First-principles data

compound  symmetry  theory  result
FeAl2  Fddd  r²SCAN  shear modulus 84.5 GPa; Young's modulus 205 GPa; Poisson ratio 0.21; density 4.66 g/cm³; hydrostatic bulk modulus 119 GPa; universal anisotropy index 0.67
NaEu(C2O4)(SO3)·3H2O  P-1, no. 2  r2SCAN+rVV10  elastic constant (C44) 24.7 GPa; elastic constant (C55) 9.7 GPa; elastic constant (C66) 10.3 GPa; elastic constant (C14) -1.0 GPa; elastic constant (C15) -1.9 GPa; elastic constant (C16) -0.7 GPa
SrRhAl3  P4/nmm, no. 129  r²SCAN  energy of formation -0.59 eV/atom
CuCdAlTe3  Cm  r2SCAN+rVV10 shifted to the HSE06 gap  refractive index at long wavelengths 2.81; electronic permittivity 7.89; refractive index at 589 nm 3.16; birefringence at long wavelengths 0.075; birefringence at 589 nm 0.274; onset of direct absorption at 1 per μm 1.77 eV
Co3Sn5Ge  C2/m, no. 12  r²SCAN  field gradient Vzz (Ge) 22.6 ×10²¹ V/m²; field gradient's asymmetry (Ge) 0.98; quadrupole coupling size (Ge) 107 MHz; highest NQR line (Ge) 16.4 MHz
Sc6As5Te  C2/m  r²SCAN  colour CIELAB (L*) 70; colour CIELAB (a*) -1; colour CIELAB (b*) 0.00; colour CIELAB (C*) 1
Hf2Ni2Cu3  C2/m, no. 12  r²SCAN  unscreened plasma energy of free electrons 4.12 eV; least unscreened plasma energy over polarisations 3.64 eV; lowest plasmon 14.91 eV; plasmonic quality −ε1/ε2 at 633 nm 0.08; sunlight absorbed by an opaque piece 38 %; daylight through a 10 nm film 26 %
Gd2HgC2  C2/c  r²SCAN  volume 19.4 Å³/atom